crystal & symmetry & theory & absorption threshold for vertical transitions at α = 1 μm⁻¹ [eV] & calculated onset energy in excess of the band gap Eg [eV] & absorption threshold for vertical transitions at α = 10 μm⁻¹ [eV] & coefficient of direct absorption for 589 nm light [per μm] & photovoltaic efficiency limit of a 0.5 μm film from direct optical transitions [%] \\
\hline
BiKP4O12 & #4 & r2SCAN shifted to the HSE06 gap & 6.65 & 0.03 & 6.73 & 0.00 & 0.0 \\
NaYSn2Br8 & P2/m & r2SCAN+rVV10 shifted to the HSE06 gap & 3.39 & 0.01 & 3.68 & 0.00 & 1.6 \\